First-principles data

amorphous InGaZnO4, O atom (bonded to 1 In, 1 Ga and 2 Zn at 1.85 to 2.17 Å), defect-free, quenched sample 2
functional: HSE06 on r²SCAN geometries
remark: such values missed their lab check; a learned potential made the glass
quadrupole coupling C_Q of ¹⁷O: -2.02 MHz